Calculated properties

Within hybrid DFT (HSE06), CaYPTe in R3m is found to have an effective mass of electrons of 0.31 m_0.

C$_{6}$H$_{2}$F$_{2}$N$_{2}$O in P2$_{1}$2$_{1}$2$_{1}$, No. 19 was studied in HSE06+D3(BJ), where its effective mass of electrons equals 3.79 m_0.

Within DFT (r2SCAN), GaIn$_{3}$Y$_{4}$O$_{12}$ in P-1, No. 2 is found to have an effective mass of electrons of 0.41 m_0.

ZnMgLi$_{2}$Na$_{2}$Te$_{4}$ in Cm, No. 8 (+1.2% uniaxial strain parallel to [010]) was studied in DFT (r2SCAN), where its effective mass of electrons equals 0.20 m_0.

Within DFT-PBEsol, HgKSe in C2/m, No. 12 is found to have an effective mass of electrons of 0.24 m_0.

Si$_{5}$GeP$_{8}$ in Cc, No. 9 was studied in DFT-PBEsol, where its effective mass of electrons equals 0.41 m_0.

AlN in F-43m was studied in DFT-PBEsol, where its effective mass of electrons equals 0.37 m_0.

LaKO$_{2}$ in P6$_{3}$/mmc, No. 194 was studied in DFT (r2SCAN), where its effective mass of electrons equals 0.98 m_0.

Within DFT (r2SCAN), Cd2SeTe in P-4m2 (+1% uniaxial strain along [100]) is found to have an effective mass of electrons of 0.09 m_0.

Within hybrid DFT (HSE06), KAg₂PSe₄ in I222, No. 23 (with the lattice vectors of KAu₂PSe₄) (remark: doubtful) is found to have an effective mass of electrons of 0.30 m_0.

Within rVV10, Kr in Fm-3m, No. 225 (pressure: 1.5 GPa) is found to have an effective mass of electrons of 0.38 m_0. Experimentally, Kr (solid, Fm-3m) at ambient pressure has an electron mass of 0.5 m_e (from Wannier series of methyl iodide impurity, impurity absorption spectra).

Within DFT-PBEsol, AgCuY$_{2}$Se$_{4}$ in Pm, No. 6 (biaxial ε$_{∥}$ = +2.4%, (001) plane) is found to have an effective mass of electrons of 0.61 m_0.

Tl2CdGeS4 in I-42m was studied in DFT-PBEsol, where its effective mass of electrons equals 0.43 m_0.

Within DFT-PBEsol, vacancy-ordered double perovskite PtCs$_{2}$Cl$_{6}$ (+0.8% uniaxial strain parallel to [110]) (remark: doubtful) is found to have an effective mass of electrons of 0.83 m_0.

WMoZrO$_{8}$ in Cm, No. 8 was studied in GLLB-SC, where its effective mass of electrons equals 1.27 m_0.

SbSe$_{2}$ in C2/m, No. 12 (biaxial ε$_{∥}$ = +2%, (001) plane) was studied in r2SCAN+D3(BJ), where its effective mass of electrons equals 0.22 m_0.

Al$_{3}$In$_{2}$P$_{4}$Sb in Cm, No. 8 was studied in DFT-PBEsol, where its effective mass of electrons equals 0.33 m_0.

Within MGGAC, Al2SSe2 in I41md (-3.6% uniaxial strain along [110]) is found to have an effective mass of electrons of 0.46 m_0.

Within r2SCAN+D3(BJ), C$_{8}$H$_{8}$I$_{4}$ in P2$_{1}$/c, No. 14 (at the lattice parameters of C$_{8}$H$_{8}$Br$_{4}$) is found to have an effective mass of electrons of 1.34 m_0.

CuAuAl2Te4 in I-4 (at 2 GPa) was studied in DFT (LDA), where its effective mass of electrons equals 0.07 m_0.

C$_{6}$H$_{14}$N$_{8}$NiO$_{2}$ in P2$_{1}$/c, No. 14 (pressure: 2 GPa) was studied in SCAN, where its effective mass of electrons equals 1.58 m_0.

Within DFT-PBEsol, Ag$_{3}$ScAs$_{2}$O$_{8}$ in C2/m, No. 12 is found to have an effective mass of electrons of 0.36 m_0.

Within rVV10, C$_{7}$H$_{5}$IO$_{2}$ in P2$_{1}$, No. 4 (pressure: 4.5 GPa) is found to have an effective mass of electrons of 1.77 m_0.

Within mBJ, SiC in P3m1, No. 156 (+1% uniaxial strain parallel to [1-100]) is found to have an effective mass of electrons of 0.39 m_0. In the lab, unstrained SiC (α, P63mc) shows an electron mass of 0.6 m_e (averaged effective mass).

PtZrS$_{4}$ in P2/m, No. 10 was studied in r2SCAN+D3(BJ), where its effective mass of electrons equals 0.45 m_0.

Within rSCAN, Ga$_{5}$N$_{2}$P$_{2}$As in Imm2, No. 44 is found to have an effective mass of electrons of 0.11 m_0.

AgBa$_{2}$LiAs$_{2}$ in P-6m2, No. 187 was studied in N12, where its effective mass of electrons equals 0.05 m_0.

Ga$_{5}$P$_{2}$As$_{2}$Sb in C2, No. 5 was studied in TASK (remark: doubtful), where its effective mass of electrons equals 0.18 m_0.

PbHgSe2 in I-42d was studied in DFT (LDA), where its effective mass of electrons equals 0.41 m_0.

SnFe$_{4}$Hf$_{3}$ in R-3m, No. 166 was studied in hybrid DFT (HSE06), where its effective mass of electrons equals 0.52 m_0.

Within DFT (r2SCAN), SnCa$_{2}$Se$_{4}$ in Cmmm, No. 65 is found to have an effective mass of electrons of 0.21 m_0.

C$_{4}$H$_{4}$I$_{2}$ZnN$_{2}$ in Imma, No. 74 (pressure: 6 GPa) was studied in TASK, where its effective mass of electrons equals 1.05 m_0.